Q: What does RPBE give for a single Cu adatom on the Ru(0001) surface alloy with 25 at.% Ag in the outermost layer (remark: not checked against measurements; the added element's arrangement is assumed)?
A: The surface migration energy by the hopping mechanism, easiest direction is 0.425 eV.

Task: estimate the r2SCAN+rVV10 result for an isolated Co adatom on Co(0001) biaxially stretched by 1.5% (remark: not checked against measurements).
Answer: surface migration energy by the hopping mechanism, easiest direction 0.068 eV

Q: What does r2SCAN+rVV10 give for a single Cu adatom on the W(110) surface alloy with 25 at.% Ti in the outermost layer (remark: not checked against measurements; the added element's arrangement is assumed)?
A: The surface migration energy by the hopping mechanism, easiest direction is 0.540 eV.

Task: estimate the r2SCAN+rVV10 result for one Cu ad-atom on Cu(100) covered by 1.0 ML of pseudomorphic Co (remark: not checked against measurements; the added element's arrangement is assumed).
Answer: surface migration energy by the hopping mechanism, easiest direction 0.616 eV

Q: What does PBEsol give for a single Zr adatom on Mo(110) (remark: the same calculation in r2SCAN+rVV10 missed its lab check on barriers)?
A: The surface migration energy by the hopping mechanism, easiest direction is 0.287 eV.

Task: estimate the r2SCAN+rVV10 result for a single O adatom on graphene (remark: this method missed its lab check on barriers).
Answer: surface migration energy by the hopping mechanism, easiest direction 0.826 eV

Q: What does r2SCAN+rVV10 give for a single adatom of Ru on the Rh(111) substrate capped with one pseudomorphic Co layer (remark: not checked against measurements; it's partly embedded in the top layer; functionals disagree on its spin; the added element's arrangement is assumed)?
A: The surface migration energy by the hopping mechanism, easiest direction is 0.156 eV.

Q: What does RPBE give for Mo_1 on Zn(0001) (remark: the same calculation in r2SCAN+rVV10 missed its lab check on barriers; functionals disagree on its spin)?
A: The surface migration energy by the hopping mechanism, easiest direction is 0.828 eV.

Q: What does RPBE give for a single Mo adatom on the Ta(110) surface alloy with 25 at.% Pd in the outermost layer (remark: not checked against measurements; the added element's arrangement is assumed)?
A: The surface migration energy by the hopping mechanism, easiest direction is 1.019 eV and the surface exchange barrier is 0.994 eV.

Q: What does r2SCAN+rVV10 in VASP give for Cu_1 on Ir(111) (remark: this method missed its lab check on barriers)?
A: The surface migration energy by the hopping mechanism, easiest direction is 0.164 eV.

Q: What does PBEsol give for a single P adatom on monolayer MoS2 (remark: the same calculation in r2SCAN+rVV10 missed its lab check on barriers)?
A: The surface migration energy by the hopping mechanism, easiest direction is 0.338 eV.

Task: estimate the r2SCAN+rVV10 result for a single Mo adatom on monolayer h-BN (remark: this method missed its lab check on barriers).
Answer: surface migration energy by the hopping mechanism, easiest direction 0.002 eV